RPBE predicts that cubic cobalt aluminide [Pm-3m, no. 221] (in biaxial tension in (100), equal strains in the plane, free along its normal) (remark: past the first instability in r2SCAN) has a mean in-plane true stress σ_∥ (biaxial ε = 18%) of 28.0 GPa, a mean in-plane true stress σ_∥ (biaxial ε = 20%) of 28.2 GPa, a mean in-plane true stress σ_∥ (biaxial ε = 22%) of 28.3 GPa, a mean in-plane true stress σ_∥ (biaxial ε = 24%) of 28.2 GPa, a mean in-plane true stress σ_∥ (biaxial ε = 26%) of 27.9 GPa and a mean in-plane true stress σ_∥ (biaxial ε = 28%) of 27.4 GPa.

DFT-PBEsol predicts that tetragonal tantalum trialuminide [I4/mmm, no. 139] (D022 structure, in biaxial tension in (100), equal strains in the plane, free along its normal) (remark: past the first instability in r2SCAN) has a mean in-plane true stress σ_∥ (biaxial ε = 9%) of 15.0 GPa, a mean in-plane true stress σ_∥ (biaxial ε = 10%) of 15.1 GPa, a mean in-plane true stress σ_∥ (biaxial ε = 10.5%) of 14.9 GPa, a mean in-plane true stress σ_∥ (biaxial ε = 11%) of 14.3 GPa and a mean in-plane true stress σ_∥ (biaxial ε = 12%) of 7.38 GPa.